r2SCAN+U predicts that SrV₂O(PO₄)₂ (Pnma) has a density of 3.73 g/cm³ and an energy above competing phases of -14 meV/atom.
DFT-r2SCAN predicts that the (001) surface of MoB2 (C2/m) has a work function of 6.47 eV.
r2SCAN+rVV10 gives Cs₂K₂Mg₃F₁₀ (I4/mmm) a mean surface energy of the equilibrium shape of 0.34 J/m², a share of the equilibrium shape on its main form of face of 62 %, a flatness of the equilibrium shape of 3.02, an elongation of the equilibrium shape of 1, a sphericity of the equilibrium shape of 0.71 and a formation energy of a 5 nm particle of -3.474 eV per atom.
DFT-r2SCAN predicts that NdFeB4 (Pbam) has a bulk modulus of 160 GPa.